DFT results

[RPBE//r2SCAN+rVV10] rutile TiO₂(110), clean surface, reaction N2H4 → NHNH2* + H* (dissociative adsorption), 1.15 nm² cell (remark: not checked against measurements; sensitive to the slab's thickness): adsorption energy before reaction (negative if bound) = -0.77 eV, reaction energy (from the separated reactants to the product) = -0.18 eV
[RPBE//r2SCAN+rVV10] (0001) surface of α-Al₂O₃, hydroxylated with 15.3 bridging OH per nm², reaction O-H* + TiCp(NMe2)3 → O-Ti(C5H5)(NMe2)2* + HNMe2 (first ligand exchange), 1.37 nm² cell (remark: not checked against measurements): adsorption energy before reaction (negative if bound) = 0.69 eV, reaction energy (from the separated reactants to the separated products, at the best site found) = 1.19 eV, reaction energy (from the separated reactants to the adsorbed products, before desorption) = 2.53 eV
[rev-vdW-DF2//r2SCAN+rVV10] H-terminated Ge(110), reaction Si(SiH3)4(g) + H* → Si(SiH3)3* + SiH4(g) (exchange with a surface group; the two bonds swap partners) at a surface Ge atom, 1.36 nm² cell (remark: not checked against measurements): adsorption energy before reaction (negative if bound) = -0.37 eV, reaction energy (from the separated reactants to the separated products) = -0.45 eV
[RPBE//r2SCAN+rVV10] bare Cu2O(111), reaction AlMe3 → AlMe2* + Me* (dissociative adsorption), 1.24 nm² cell (remark: not checked against measurements; includes a rearrangement of the surface; the reference surface relaxed to a lower form): adsorption energy before reaction (negative if bound) = -1.03 eV
[RPBE//r2SCAN+rVV10] (10-10) surface of β-Si₃N₄ terminated by NH₂ (4.5 nm⁻²) and NH (4.5 nm⁻²), etch step (*N)3SiF + HF(g) → (*N)2SiF2 + *NH (HF breaking the Si-N back bond), 1.32 nm² cell (remark: not checked against measurements): adsorption energy before reaction (negative if bound) = -0.61 eV, reaction energy (from the separated reactants to the product) = -0.05 eV, reaction energy (from the separated reactants to the product, at the best site found) = -0.30 eV
[HSE06-D3(BJ)//r2SCAN+rVV10 with a ωB97M-V cluster correction] α-cristobalite SiO₂(101) surface with 4.9 single silanol groups/nm², reaction O-SiH2(NHtBu)* + HCOOH → O-SiH2(O2CH)* + tBuNH2 (co-reactant's ligand exchange; following O-H* + SiH2(NHtBu)2 → O-SiH2(NHtBu)* + tBuNH2; the grafted Si is bonded to one O of the surface), 1.63 nm² cell (remark: not checked against measurements): adsorption energy before reaction (negative if bound) = -0.73 eV, reaction energy (from the separated reactants to the separated products) = 0.00 eV
[rev-vdW-DF2//r2SCAN+rVV10] uncovered GaAs (110) crystal face, etch step *GaCl + HCl(g) → *GaCl-Cl + H (on 1 As), where Cl is shared with Ga (HCl splitting its H-Cl bond; once the site has reacted with 1 HCl), 1.35 nm² cell (remark: not checked against measurements): adsorption energy before reaction (negative if bound) = -0.67 eV, reaction energy (from the separated reactants to the product) = -0.33 eV
[r2SCAN+rVV10] InAs(110) at zero adsorbate coverage, etch step *InF + F2(g) → *InF-F + F (on 1 As), where F is shared with In (F2 splitting its F-F bond; once the site has reacted with 1 F2), 1.57 nm² cell (remark: not checked against measurements): adsorption energy before reaction (negative if bound) = -0.23 eV, reaction energy (from the separated reactants to the product) = -5.62 eV
[rev-vdW-DF2//r2SCAN+rVV10] Si(100)(2×1) with two H atoms per dimer (one on each Si), etch step (*Si)2(*SiH)Si• + NF3(g) → (*Si)2(*SiH)SiF + NF2(g) (the dangling bond taking F from NF3), 1.18 nm² cell (remark: not checked against measurements): adsorption energy before reaction (negative if bound) = -0.14 eV, reaction energy (from the separated reactants to the separated products) = -3.02 eV, reaction energy (from the separated reactants to the adsorbed products, before desorption) = -3.16 eV, desorption energy of the gaseous product = 0.13 eV
[rev-vdW-DF2//r2SCAN+rVV10] (-111) surface of monoclinic HfO₂, hydroxylated with 2.3 terminal and 2.3 bridging OH per nm², reaction O-H* + ZrI4 → O-ZrI3* + HI (first ligand exchange), 1.31 nm² cell (remark: not checked against measurements; includes a rearrangement of the surface; other bonds change too; that state lies past the path's highest saddle): adsorption energy before reaction (negative if bound) = -2.48 eV
[ωB97M-V//r2SCAN+rVV10] AlN (0001) face covered with adsorbed hydrogen, reaction H2O(g) + H* → OH* + H2(g) (exchange with a surface group; the molecule's H atom bonds to the surface group's H atom, and the rest of the molecule stays on the surface) at a surface Al atom, H on three top atoms in four, 1.00 nm² cell (remark: not checked against measurements): adsorption energy before reaction (negative if bound) = -2.16 eV, reaction energy (from the separated reactants to the separated products) = -1.70 eV, reaction energy (from the separated reactants to the adsorbed products, before desorption) = -1.69 eV, desorption energy of the gaseous product = -0.02 eV
[HSE06-D3(BJ)//r2SCAN+rVV10] clean InN(10-10) surface, reaction GaCl3(g) → GaCl2* + Cl* (dissociative adsorption; GaCl2 goes to the In atom and Cl to the N atom) at two top atoms that face each other across a trough (bare In and bare N), 1.61 nm² cell (remark: not checked against measurements; a carrier lies partly on the slab's underside): adsorption energy before reaction (negative if bound) = -3.80 eV
[RPBE//r2SCAN+rVV10] clean InSb(110) surface, reaction Al(CH3)3(g) → Al(CH3)2* + CH3* (dissociative adsorption; Al(CH3)2 goes to the Sb atom and CH3 to the In atom) at two bonded surface atoms (bare In and bare Sb), 1.80 nm² cell (remark: not checked against measurements): adsorption energy before reaction (negative if bound) = 0.22 eV, reaction energy (from the separated reactants to the product) = 0.32 eV
[RPBE//r2SCAN+rVV10] fluorinated bixbyite Y₂O₃(111) with 3.1 F/nm², ligand transfer F* + SiCl2(CH3)2 → Cl* + SiFCl(CH3)2, which hands Cl to a top Y atom (originally bonded to 3 O and 3 F), 1.94 nm² cell (remark: not checked against measurements; the reagent may bind far more strongly at the surface's O): adsorption energy before reaction (negative if bound) = 0.04 eV
[r2SCAN+rVV10] β-ZrF4(100) with one added ZrF4 unit, ligand transfer F* + NbCl5 → Cl* + NbFCl4, which hands Cl to the added Zr atom (originally bonded to 6 F), 1.54 nm² cell (remark: not checked against measurements): adsorption energy before reaction (negative if bound) = -1.16 eV, reaction energy (from the separated reactants to the separated products) = 0.03 eV, reaction energy (from the separated reactants to the adsorbed products, before desorption) = -1.19 eV, desorption energy of the gaseous product = 1.22 eV
[r2SCAN+rVV10] OH-terminated amorphous InGaZnO₄ (6.9 OH nm⁻²), reaction O-H* + SiMe3(NHSiMe3) → O-SiMe3* + SiMe3(NH2) (first ligand exchange), 1.16 nm² cell (remark: not checked against measurements; one patch of a glass that a learned potential made): adsorption energy before reaction (negative if bound) = -1.37 eV, reaction energy (from the separated reactants to the separated products) = -0.75 eV, reaction energy (from the separated reactants to the separated products, at the best site found) = -0.89 eV, reaction energy (from the separated reactants to the adsorbed products, before desorption) = -2.02 eV, desorption energy of the gaseous product = 1.27 eV
[HSE06-D3(BJ)//r2SCAN+rVV10] bare zinc-blende ZnS(110), etch step HCl(g) → Cl (on 1 Zn) + H (on 1 S), with the surface's Zn-S parted (HCl splitting its H-Cl bond, starting over Zn and S), 1.22 nm² cell (remark: not checked against measurements): adsorption energy before reaction (negative if bound) = -0.59 eV, reaction energy (from the separated reactants to the product) = -0.21 eV, energy of the same dissociation (from the separated reactants to its lowest product found, which may be bonded otherwise than in the equation) = -0.53 eV
[r2SCAN+rVV10] hydroxylated β-Ga₂O₃(010) surface (5.8 terminal OH nm⁻², 5.8 bridging OH nm⁻²), reaction OH* + NH3 → NH2* + H2O (surface group's replacement), 1.37 nm² cell (remark: not checked against measurements): adsorption energy before reaction (negative if bound) = -1.20 eV, reaction energy (from the separated reactants to the separated products) = 0.31 eV, reaction energy (from the separated reactants to the adsorbed products, before desorption) = -0.31 eV, desorption energy of the gaseous product = 0.62 eV
[HSE06-D3(BJ)//r2SCAN+rVV10] Si0.5Ge0.5(100), with OH on each dimer's Si and H on its Ge, on alternate sides of the row, etch step (*Ge)2(*GeH)Si(OH) + H2O(g) → (*Ge)(*GeH)Si(OH)2 + *GeH (H2O breaking the Si-Ge back bond), at the Si that starts bonded to O at 1.66, Ge at 2.38, Ge at 2.39 and Ge at 2.46 Å, whose 2.39 Å bond breaks, 1.22 nm² cell (remark: not checked against measurements; one random arrangement of the alloy): adsorption energy before reaction (negative if bound) = -0.62 eV, reaction energy (from the separated reactants to the product) = -0.29 eV, reaction energy (from the separated reactants to the product, at the best site found) = -0.36 eV
[r2SCAN+rVV10] hydrogen-passivated germanium (001) surface with 2×1 periodicity, reaction Si2H6(g) + H* → SiH3* + SiH4(g) (exchange with a surface group; the molecule's Si atom gives one of its own H atoms to the leaving group, and takes the surface's) at a surface Sn atom next to Ge, 2.56 nm² cell (remark: not checked against measurements): adsorption energy before reaction (negative if bound) = -0.35 eV, reaction energy (from the separated reactants to the separated products) = -0.46 eV, reaction energy (from the separated reactants to the adsorbed products, before desorption) = -0.65 eV, desorption energy of the gaseous product = 0.19 eV
[rev-vdW-DF2//r2SCAN+rVV10] otherwise H-terminated Ge(001)-(2×1), reaction SiHCl3(g) → SiHCl2* + Cl* (dissociative adsorption; SiHCl2 goes to the Ge atom and Cl to the Ga atom) at the two atoms of one dimer (bare Ge and bare Ga), 2.56 nm² cell (remark: not checked against measurements): adsorption energy before reaction (negative if bound) = -0.42 eV, reaction energy (from the separated reactants to the product) = -1.27 eV
[RPBE//r2SCAN+rVV10] H-covered GaP(001)-2×2, reaction Zn(C2H5)2(g) + H* → ZnC2H5* + C2H6(g) (exchange with a surface group; the molecule's C atom bonds to the surface group's H atom, and the rest of the molecule stays on the surface) at a surface P atom, one H on each dimer, 1.18 nm² cell (remark: not checked against measurements): adsorption energy before reaction (negative if bound) = 0.47 eV, reaction energy (from the separated reactants to the separated products) = -1.11 eV, reaction energy (from the separated reactants to the adsorbed products, before desorption) = -0.70 eV, desorption energy of the gaseous product = -0.41 eV
[r2SCAN+rVV10] bare rutile GeO2(110), etch step *Ge + *OH + HCl(g) → *Ge-Cl + H2O(g) (HCl turning OH into H2O; once the site has reacted with 1 HCl), 1.07 nm² cell (remark: not checked against measurements; sensitive to the slab's thickness): adsorption energy before reaction (negative if bound) = -0.59 eV, reaction energy (from the separated reactants to the separated products) = 1.63 eV, reaction energy (from the separated reactants to the separated products, at the best site found) = 0.64 eV, reaction energy (from the separated reactants to the adsorbed products, before desorption) = -0.65 eV